Si–O bond scission by water in the low-k SiOCH cluster model Si(CH$_3$)(OH)$_2$–OSiH$_3$ under aqueous conditions, neat H₂O, associative path, 4 added explicit H₂O by B3LYP-D4/C-PCM (remark: this method missed its lab check) → free energy rise between the two structures that determine the ωB97M-V barrier (25 °C) 109.1 kJ/mol
Ga–O bond cleavage in the Ga silicate cluster model [Ga(OH)$_3$-OSi(OH)$_3$]⁻ by OH⁻ in aqueous solution, with 3 extra water molecules treated explicitly, 1 mol L⁻¹ etchant, via hydrolysis by B3LYP-D4/C-PCM (remark: this method missed its lab check; continuum solvation is poor at so high a charge; the metal has fewer neighbors than in many solids, so may react far more easily than its film; the metal may hold too few waters; ωB97M-V's barriers on metals are below measured ones; forms with a further bridge, which can be much lower, were left out) → free energy rise between the two structures that determine the ωB97M-V barrier (25 °C) 39.8 kJ/mol
Si–O bond cleavage in Si(OSiH$_3$)(OH)$_2$-OSiH$_3$ (a cluster model of SiO$_2$) by HF$_2$⁻ in aqueous solution, +1 explicit H2O, [etchant] = 1 M, associative route by B3LYP-D4/C-PCM (remark: this method missed its lab check; with so few waters the barrier may be far off) → free energy rise between the two structures that determine the ωB97M-V barrier (25 °C) 55.7 kJ/mol
reaction of water with Si(SiH$_3$)$_3$-F (a cluster model for silicon previously etched with a halogen) that breaks the Si-F bond in aqueous solution, direct path (no adduct), 1 extra explicit water, pure water by B3LYP-D4/C-PCM (remark: this method missed its lab check) → free energy rise between the two structures that determine the ωB97M-V barrier (25 °C) 107.1 kJ/mol
the aqueous cleavage of the Si-O bond of SiF3-OSi(OH)3 (a cluster model of SiO2) by HO2⁻ (keeping its O-O bond), 3 further explicit waters, etchant at 1 mol/L, associative path by B3LYP-D4/C-PCM (remark: this method missed its lab check) → free energy rise between the two structures that determine the ωB97M-V barrier (25 °C) 52.3 kJ/mol
aqueous cleavage of the Si-O bond of Si(C(CH3)3)(CH3)2-OSiH3 (a cluster model of a silylated oxide or low-k film) by OH⁻, associative attack at 1 molar etchant, with 3 more water molecules included explicitly by B3LYP-D4/C-PCM (remark: this method missed its lab check) → free energy rise between the two structures that determine the ωB97M-V barrier (25 °C) 110.0 kJ/mol
HF-induced B–O bond rupture in aqueous solution for the borosilicate glass model B(OH)$_2$-OSi(OH)$_3$, associative attack at 1 molar etchant, with 4 more water molecules included explicitly by B3LYP-D4/C-PCM (remark: this method missed its lab check) → free energy rise between the two structures that determine the ωB97M-V barrier (25 °C) 40.9 kJ/mol
wet chemical oxidation of the Ga-As bond in GaAs (cluster model GaCl$_2$(H$_2$O)-AsH$_2$) by aqueous Br$_2$, extra explicit H2O: 3, etchant: 1 mol/L, reaction type: multistep oxidation by B3LYP-D4/C-PCM (remark: this method missed its lab check; the metal has fewer neighbors than in many solids, so may react far more easily than its film; the metal may hold too few waters; ωB97M-V's barriers on metals are below measured ones) → free energy rise between the two structures that determine the ωB97M-V barrier (25 °C) 7.1 kJ/mol
the aqueous cleavage of the Si-N bond of SiCl(OH)2-NHSiH3 (a cluster model of nitride with leftover Cl) by HF with HCl, 3 further explicit waters, etchant at 1 mol/L, its parts already together, associative path by B3LYP-D4/C-PCM (remark: this method missed its lab check; ωB97M-V's Si-N barriers are far below those from measured etch rates) → free energy rise between the two structures that determine the ωB97M-V barrier (25 °C) 43.4 kJ/mol
Si-H bond scission in Si(OSiH$_3$)(SiH$_3$)$_2$-H by water, helped by NH$_3$, in aqueous solution (cluster model of native silicon oxide), associative attack at 1 molar etchant, with 3 more water molecules included explicitly by B3LYP-D4/C-PCM (remark: this method missed its lab check) → free energy rise between the two structures that determine the ωB97M-V barrier (25 °C) 77.5 kJ/mol